First-principles data

DD-PBE0 on r2SCAN geometries run on excess Ga atom in non-crystalline Y2O3, mean of per-cell minimum-energy sites (remark: not checked against measurements; a learned potential made the glass; a charge between them is left out, as it didn't stay on the guest) finished: E(3+/1+) - E_VBM = 3.93 eV
harmonic transition-state theory on optB88-vdW//rev-vdW-DF2 run on reaction Rh(MeCp)(chd)* → Rh(cyclo[CH2CHCHCHCHCH])(MeCp)* + H* on Rh(211) precovered with 1.7 (MeCp) per nm², 1.78 nm² cell, chd: 1,3-cyclohexadiene (remark: the same calculation in rev-vdW-DF2 missed its lab check on clean surfaces' barriers; an adsorbed state may be short-lived; the layer has a lower arrangement that the search missed; the barrier may be too high, as the path starts above the reactants' lowest state; the saddle has no imaginary mode on a rigid slab; DFT didn't follow the whole path; may be too fast, as any rise to the separated fragments isn't counted) finished: log10 k_fwd (s⁻¹) at 200 °C = -0.7, log10 k_fwd (s⁻¹) at 300 °C = 1.5, log10 k_fwd (s⁻¹) at 400 °C = 3.0
RPBE on rescaled rev-vdW-DF2 geometries run on migration of the H atom deeper into Ti at its (0001) surface, starting at the energetically preferred surface site and ending at the preferred site in the first 2.15 Å below the surface, 1.9 H atoms/nm² (remark: the same calculation in rev-vdW-DF2 missed its lab check; magnetic, but relaxed without spin) finished: overall classical barrier height (ZPE excluded) = 1.02 eV
RPBE//rev-vdW-DF2 run on reaction Al(N(CH3)2)(CH3)* → Al(CH3)* + N(CH3)2* on Al-terminated D023-ZrAl3(110) (remark: this method puts whole depositions too far uphill) finished: surface reaction energy ΔE, each adsorbate in its own cell = -0.18 eV
harmonic transition-state theory on r2SCAN+rVV10//rev-vdW-DF2 run on the reaction Ir(acac)3* → Ir(acac)2* + acac* on Ir(111) precovered with 3.7 NH per nm², 1.61 nm² cell, acac: acetylacetonate (remark: the same calculation in rev-vdW-DF2 missed its lab check on clean surfaces' barriers; the layer has a lower arrangement that the search missed; the search may have missed a lower arrangement of the layer; may be too fast, as any rise to the separated fragments isn't counted) finished: log10 k_fwd (s⁻¹) at 200 °C = -3.6, log10 k_fwd (s⁻¹) at 300 °C = -0.6, log10 k_fwd (s⁻¹) at 400 °C = 1.6
PBEsol on HSE06 geometries run on wurtzite AlN (P6_3mc), Y–vacancy defect pair (Y_Al–Vac_N), charge 0, spin 1/2, about Cs symmetry, nucleus: N with 4 Al at 1.87 to 1.89 Å, 4.18 Å from the atom with the most spin, mean of 2 alike finished: isotropic ¹⁴N hfcc = 7.80 MHz, ¹⁴N anisotropic hyperfine constant b (A∥ = a + 2b) = 1.03 MHz, ¹⁴N nuclear quadrupole coupling constant = -0.07 MHz, spin-up minus spin-down electron count in the atom's Voronoi cell = 0.021 electrons
HSE06-D3(BJ)//r2SCAN+rVV10 run on InP (001) (2x4 mixed-dimer reconstruction, otherwise clean), reaction C(CH3)3* → H* + CH2C(CH3)2(g) (β-hydride elimination; the group's β H atom goes to a surface P atom that is bonded to its site) at the two atoms of one dimer (In-C(CH3)3 and bare P), A = 2.77 nm² per surface cell (remark: not checked against measurements) finished: activation barrier = 1.21 eV, Ea,rev (from adsorbed products) = 1.36 eV
PBEsol (partly with r2SCAN force constants) + T-matrix and Boltzmann transport run on α-Al2O3 (R-3c), Cr replacing Al (Cr_Al), defect charge -1, spin moment 4 μB, concentration 1·10²⁰ cm⁻³, neglecting scattering by free electrons and holes (remark: the same calculation in r2SCAN missed its lab check on dopants that give free carriers; leaves out scattering by the defect's spin or reorientation; sensitive to a small gap between the defect's levels) finished: mean rate of pure mass-difference scattering of phonons by defects at 2 THz = 0.076 ns⁻¹, mean rate of pure mass-difference scattering of phonons by defects at 3 THz = 0.47 ns⁻¹, mean rate of pure mass-difference scattering of phonons by defects at 4 THz = 2.0 ns⁻¹, mean rate of pure mass-difference scattering of phonons by defects at 6 THz = 33 ns⁻¹, mean rate of pure mass-difference scattering of phonons by defects at 8 THz = 59 ns⁻¹, mean rate of pure mass-difference scattering of phonons by defects at 12 THz = 28 ns⁻¹
RPBE//rev-vdW-DF2 run on reaction tmeda* → CH3N(CH2)CH2CH2N(CH3)CH3* + H* on Al-terminated Ni2Al3(10-11), tmeda: tetramethylethylenediamine (remark: not checked against measurements) finished: surface reaction energy ΔE, each adsorbate in its own cell = -0.44 eV
r²SCAN run on single Cl-for-O substitution in an amorphous oxide with cation composition In:Ga:Zn = 1:3:6 (remark: a learned potential made the glass; not checked against measurements; some of the neutral vacancies are shallow in r2SCAN, and may ionise in a larger cell) finished: standard deviation over sites of the Fermi level, counted upwards from the conduction band minimum, at which the ion takes two electrons and parts into a neutral O vacancy and a distant ion (charge +1) = 0.33 eV
r2SCAN on r2SCAN+rVV10 geometries run on Pt(111) (clean surface), W atom (in Cl3W; bonded to 3 Cl, and to 3 Pt of the surface) of the adsorbed product of the step WCl4* → WCl3* + Cl* (earlier: WCl5 dissociates at its bond to Cl), surface concentration Γ = 0.94 nm⁻² (remark: the program warned about the relaxation's electronic state; the product may have lower forms) finished: initial-state Bader charge of W (no core hole) = 1.93 e, final-state Bader charge of W, including the core-hole charge = 1.44 e, change in adsorbate Bader electron population from the ground state to the core-hole state (overestimates electron transfer) = 1.28
BEEF-vdW on rescaled rev-vdW-DF2 geometries run on outward diffusive transport of N at the mixed Co–Si termination of CoSi(100), 1.3 N/nm², subsurface (≤ 2.15 Å deep) → surface, most stable site of each (remark: not checked against measurements) finished: overall classical barrier height (ZPE excluded) = 0.53 eV
r2SCAN-D4/SMD//B3LYP-D4 run on the aqueous oxidation of the Si-H bond of Si(OH)-H on an edge of a ten-atom cage cut from silicon and capped with H, as on a (100) face (a cluster model of silicon) by H2O2 with HCl, 3 further explicit waters, etchant at 1 mol/L, its parts already together, multistep oxidation (remark: this method missed its lab check; in ωB97M-V/SMD it lies below a neighboring minimum, so is no barrier from that side) finished: G_rel of the 2nd TS (H transfer, 25 °C, reference: reactants at infinite separation) = 44.5 kJ mol⁻¹
HSE06 on r2SCAN+rVV10 geometries run on Zr in place of Zn at the 180° domain wall on (21-30) in wurtzite ZnO, an IDB* with a kink every 2½ cells, whose step moves those kinks, charge +2, one defect per 89 Å² of wall (remark: not checked against measurements; uncorrected for its images' field, which can attract the wall) finished: barrier to the wall stepping through the defect in the more favourable direction = 0.111 eV, energy barrier for the DW to step through the point defect, hard direction of motion = 0.112 eV, overall migration barrier of the domain wall past the defect in the easier direction = 0.751 eV, overall activation energy for the domain wall to cross the defect, harder direction = 0.758 eV
RPBE//rev-vdW-DF2 run on CH3CH2OH adsorbed on Mo(110) precovered with 4.5 N(CH3)2 per nm², 1.12 nm² cell (remark: the same calculation in rev-vdW-DF2 missed its lab check on clean surfaces; the layer rearranges into a higher form than its reference, and a lower one may exist) finished: adsorption energy ΔE_ads (exothermic negative) = 0.52 eV
PBEsol on HSE06 geometries run on HfSiO4 (I41/amd), Al on Si's site next to Ti on Hf's site, charge 0, spin 1/2, about Cs symmetry finished: net spin magnetization summed over all Al sites = -0.01 electrons, net spin magnetization summed over all Hf sites = -0.02 electrons, net spin magnetization summed over all O sites = 1.05 electrons, net spin magnetization summed over all Si sites = -0.01 electrons, net spin magnetization summed over all Ti sites = -0.02 electrons
PBE0-D3(BJ)/SMD//B3LYP-D4 with no outer waters run on aqueous conversion of [Sr(C4H4O6)(H2O)6] (dodecahedral, singlet, ligand bound by 2 carboxyl O, protonated at alcohol O ×2) to [Sr(C4H4O6)(H2O)7] (capped square antiprismatic, singlet, ligand bound by 2 carboxyl O, protonated at alcohol O ×2), balanced by liquid water; ligand, in any protonation state: L-tartrate (remark: not checked against measurements) finished: Gibbs energy change under standard-state conditions at 25 °C = 13.4 kJ mol⁻¹
BEEF-vdW on rescaled rev-vdW-DF2 geometries run on one niobium atom incorporated on the silicon sublattice of CoSi2 at 3.8 Å below the Co/Si-terminated (110) face (remark: the same calculation in rev-vdW-DF2 missed its lab check on pure metals) finished: substitutional energy of Nb at the Si site (μ_Nb and μ_Si from the pure solids) = 0.49 eV
RPBE on r2SCAN geometries run on silicon (100) (clean p(2×2) asymmetric-dimer starting surface, HBr uptake 0.8 nm⁻²), recoil ejection of H from the surface, H bonded to 1 surface Si atom and 0.63 Å lower than the highest atom, initial velocity along the outward normal, 1.18 nm² supercell, T = 0 K (remark: the same calculation in r2SCAN missed its lab check on differences between elements' cohesive energies) finished: frozen-geometry removal energy E_rem of neutral H = 3.32 eV
r2SCAN with semicore states run on amorphous In-Ga-Zn-O (In:Ga:Zn = 3:2:1), O atom (bonded to 2 In and 1 Ga at 1.84 to 2.13 Å), undefected host, quenched structure no. 3 (remark: such values missed their lab check; a learned potential made the glass) finished: ¹⁷O QCC (C_Q) = 5.20 MHz
harmonic transition-state theory on r2SCAN+rVV10//rev-vdW-DF2 run on Cl atom transfer from adsorbed SiClI3 to the Si-terminated Mo5Si3(110) surface, leaving SiI3* (remark: the same calculation in rev-vdW-DF2 missed its lab check on barriers) finished: log10 k_fwd (s⁻¹) at 200 °C = 4.9, log10 k_fwd (s⁻¹) at 300 °C = 6.3, log10 k_fwd (s⁻¹) at 400 °C = 7.3, log10(k_rev/s⁻¹) at 300 °C, per site at unit coverages = 4.1, log10 of the reaction probability per incident gas molecule at 300 °C = 0.0
LAK on r2SCAN geometries run on gallium-doped ZnTe (F-43m) with a dopant concentration of 2.8×10²⁰ atoms/cm³ (1.56% of the zinc replaced), periodically arranged neutral impurities, cell dimensions from r2SCAN+rVV10 for the undoped crystal, no spin-orbit interaction (remark: not checked against measurements) finished: conduction band energy at the L point with respect to the CBM in the pristine host = 0.255 eV
PBEsol on HSE06 geometries run on amorphous HfO2 on amorphous InGaZn4O7, O vacancy with added NH (charge +6; 1.6 Å into the amorphous InGaZn4O7 from the interface; nearest its centre are O at 1.7 Å, O at 1.8 Å and H at 1.9 Å) in a stack (remark: atoms' shifts narrowly missed their lab check; one small model of the interface; includes a wider rearrangement of the stack; an unsure alignment; atoms move off their sites; the passivant doesn't stay bonded at the defect) finished: initial-state Zn 2p binding energy shift due to the defect, for a single atom 2.8 Å from the defect centre = 0.11 eV, initial-state O 1s binding energy shift due to the defect, for a single atom 2.9 Å from the defect centre = -0.04 eV, initial-state Ga 2p binding energy shift due to the defect, for a single atom 3.3 Å from the defect centre = 0.42 eV, initial-state O 1s binding energy shift due to the defect, for a single atom 3.5 Å from the defect centre = 0.11 eV, defect-induced Zn 2p XPS binding energy shift in the initial-state approximation, averaged over 2 atoms located 3.7 Å from the center of the defect = -0.01 eV, initial-state O 1s binding energy shift due to the defect, for a single atom 3.8 Å from the defect centre = 0.85 eV
rev-vdW-DF2 run on alpha-cristobalite SiO2 (101) surface carrying 4.9 × 10¹⁴ single silanols/cm², band of the symmetric C-H stretch of CH3 bonded to N (6 modes per cell) at the reacting site after the step O-H* + Mo(NMe2)4 → O-Mo(NMe2)3* + HNMe2, in-plane cell area of 1.6 nm² (remark: not checked against measurements; the product may have lower forms) finished: out-of-plane IR intensity per cell = 72 km/mol
HSE run on nitrogen vacancy (V_N) in the vicinity of the Al2SiO5/GaN(0001) interface, 6.1 Å deep in GaN from interface 2, the N-polar (000-1) face of GaN in contact with Al2SiO5, 4-fold Ga coordinated (remark: one site in one model; this method missed its lab check) finished: Fermi contact coupling of 69Ga at the atom carrying the most spin, charge state +2 = 145.1 MHz
GGA-PBEsol run on Mn in place of Si at the coincident-lattice interface between the Si-terminated (111) face of CoSi2 and the N-terminated (000-1) face of wurtzite AlN, area per solute 1.10 nm², supercell with 9:13 surface cells, rotation angle 13.9°, in-plane strains in AlN of 0.7% and 0.7% (remark: the same calculation in r2SCAN missed its lab check; an idealized interface, with no sites tried inside the AlN; the conductor would break within itself first; includes a transfer of charge that parted faces wouldn't have) finished: change in ideal work of separation per segregant atom, Rice-Wang thermodynamic model, segregant on the AlN fracture surface (negative if embrittling) = -0.91 eV
r²SCAN run on cubic O3Y2 (Ia-3), Si–H defect pair (Si_Y–H_i), charge +2, C1 symmetry, local vibrational mode: the 6th highest of 7, mainly a stretch of O-Si (remark: its lab check passed, but had no case like this) finished: harmonic wavenumber = 766 1/cm, harmonic frequency with the defect's ²⁸Si replaced by ³⁰Si = 757 1/cm, harmonic LVM frequency with one ¹⁶O located 1.69 Å from the defect Si replaced by ¹⁸O = 745 1/cm
transition-state theory with Eckart tunneling on PBE0-D3(BJ)//ωB97X-D3(BJ) run on gas-phase protolysis Nb((CH3)3CN)(N(CH3)2)3 + N2H4 → Nb((CH3)3CN)(N(CH3)2)2(NH2NH) + HN(CH3)2 (remark: the same calculation in ωB97M-V missed its lab check on rates) finished: log₁₀ of the second-order rate constant (cm³ molecule⁻¹ s⁻¹) in the infinite-pressure limit at 100 °C = -16.8, log₁₀ of the second-order rate constant (cm³ molecule⁻¹ s⁻¹) in the infinite-pressure limit at 200 °C = -16.5, log₁₀ of the second-order rate constant (cm³ molecule⁻¹ s⁻¹) in the infinite-pressure limit at 300 °C = -16.3, log₁₀ of the second-order rate constant (cm³ molecule⁻¹ s⁻¹) in the infinite-pressure limit at 400 °C = -16.1
r2SCAN on HSE06 geometries run on cubic diamond (C), Mg–vacancy pair (Mg_C–Vac_C), charge -2, spin 1, about D3d symmetry, nucleus: C with 4 C at 1.50 to 1.55 Å, 1.5 Å from the atom with the most spin, mean of 12 alike finished: spin-up minus spin-down electron count in the atom's Voronoi cell = 0.004 electrons
r²SCAN run on orthorhombic Ca2CdPt2 (Immm) (remark: not checked against measurements) finished: SF,open/SF,total = 75 %, fraction of the total Fermi surface area in closed electron pockets = 25 %
harmonic transition-state theory on optB88-vdW//rev-vdW-DF2 run on surface reaction Al(CH3)2Cl* → Al(CH3)2* + Cl* on the (110) face of NiAl with mixed Al–Ni termination and 2.4 preadsorbed OCH(CH3)CH2N(CH3)2 per nm², 1.64 nm² cell, dmap: 1-dimethylamino-2-propoxide (remark: the same calculation in rev-vdW-DF2 missed its lab check on clean surfaces' barriers; the layer has a lower arrangement that the search missed; may be too fast, as any rise to the separated fragments isn't counted) finished: log10 k_fwd (s⁻¹) at 200 °C = 9.8, log10 k_fwd (s⁻¹) at 300 °C = 10.3, log10 k_fwd (s⁻¹) at 400 °C = 10.7
r2SCAN+rVV10 run on clean (110)-oriented GaAs surface, surface As atom (bonded to 3 Ga, and to F of the adsorbate; 0.4 Å below the adsorbate-free surface's top heavy atom) beside reacted F2 (split into F (on As) and F (on Ga)), surface concentration Γ = 0.74 nm⁻² (remark: other products may be lower) finished: d_min(As–Ga) = 2.45 Å, longest As–Ga bond = 2.56 Å, arsenic–fluorine bond distance to the adsorbate = 1.77 Å